Computed values

* Ge3Mo2Si3Tc (#62): r²SCAN atomic volume 14.7 Å³/atom
* Mo2Ni3Pd3W (#59): r²SCAN ΔH_f -0.02 eV/atom